Simulation summary

With r2SCAN+rVV10, we obtain for La4BiSbO10 (space group Pnma) (ISPIN = 1) a theoretical least direct gap of 4.10 eV.

Calculations on wurtzite-derived ZnSiN2 with HSE06 yield a theoretical least direct gap of 5.17 eV.

Calculations on RhNbO4 (space group P21) with HSE06 yield a theoretical least direct gap of 2.31 eV and a theoretical band gap with spin-orbit coupling of 2.15 eV.

With HSE06, we obtain for MoSiO5 (space group P4/n) a theoretical least direct gap of 4.01 eV.